- Pt2ZnPb2 [P-3m1]: DFT (r2SCAN) bulk elastic modulus 62 GPa
- MoCu3Se4 [P-43m]: DFT (PBEsol) bulk elastic modulus 36 GPa
- Ba2UCrO6 [Fm-3m]: DFT (PBEsol) bulk elastic modulus 155 GPa
- TiZnAl [P6_3/mmc]: HSE12s bulk elastic modulus 118 GPa
- Ga3Al3P2Sb4 [Cm]: PET-OMAD-S (machine-learned potential) bulk elastic modulus 57 GPa
- BaPtZn3 [Pm-3m]: MACE-MPA-0 (machine-learned potential) bulk elastic modulus 63 GPa
- Co2Ge3Si [Aem2]: PET-OMat-S (machine-learned potential) bulk elastic modulus 132 GPa
- Ag2FeCuP2O8 [P-4], lattice fixed to that of Ag2FeCuAs2O8: DFT (PBEsol) bulk elastic modulus 46 GPa
- RbIBr [Cm]: DFT (r2SCAN) bulk elastic modulus 9 GPa
- Hf3AlN [Cmcm]: DFT (PBEsol) bulk elastic modulus 161 GPa [lab value: Hf3AlN (phase not stated): bulk modulus 149 GPa (ceramic)]
- MnFe5PtNi [Amm2]: MACE-MPA-0 (machine-learned potential) bulk elastic modulus 171 GPa
- InAl3N3P [Cm]: DFT (PBEsol) bulk elastic modulus 87 GPa
- CoRh [Pnma]: DFT (PBEsol) bulk elastic modulus 237 GPa
- MgZnSe2 [I-42d]: DFT (r2SCAN) bulk elastic modulus 57 GPa
- Sc4CPb2 [I4/mmm]: hybrid DFT (HSE06) bulk elastic modulus 81 GPa
- SbCr2AlO6 [R3]: DFT (r2SCAN) bulk elastic modulus 200 GPa
- MnFeB8 [P2/m]: PET-OMat-S (machine-learned potential) bulk elastic modulus 257 GPa
- MgPd5Ga2 [I4/mmm]: PET-MAD-S 1.6 (machine-learned potential) bulk elastic modulus 131 GPa
- V2Ta2Mo3 [C2/m]: PET-MAD-S 1.6 (machine-learned potential) bulk elastic modulus 181 GPa
- Hf4WMn5 [P4/mmm]: PET-OMat-S (machine-learned potential) bulk elastic modulus 160 GPa
- Pt2Zn4GaSi [P-62m]: PET-MAD-S 1.6 (machine-learned potential) bulk elastic modulus 124 GPa
- ZrRhGa [Pnma]: DFT (PBEsol) bulk elastic modulus 159 GPa
- Ti8Ru3Cu5 [P4mm]: DFT (r2SCAN) bulk elastic modulus 157 GPa
- La2YNi9 [R-3m]: PET-OMat-S (machine-learned potential) bulk elastic modulus 118 GPa
- KLaCl4 [P4/mmm]: PET-MAD-S 1.6 (machine-learned potential) bulk elastic modulus 30 GPa
- V5ReFe4 [P4/mmm]: DFT (r2SCAN) (remark: doubtful) bulk elastic modulus 141 GPa
- WCo3Si5 [I-4m2]: PET-OMat-S (machine-learned potential) bulk elastic modulus 175 GPa
- Hf3Nb2C3N2 [I4/mmm]: DFT (PBEsol) bulk elastic modulus 284 GPa
- ZrAgSi2 [P4/nmm]: PET-OMat-S (machine-learned potential) bulk elastic modulus 117 GPa
- ZrAu2Al [Fm-3m]: PET-OMAD-S (machine-learned potential) bulk elastic modulus 137 GPa
- Nb2CrMn3Ni6 [C2/m]: PET-OMat-S (machine-learned potential) bulk elastic modulus 151 GPa
- BaIrBi2 [Cmcm]: PET-OMat-S (machine-learned potential) bulk elastic modulus 51 GPa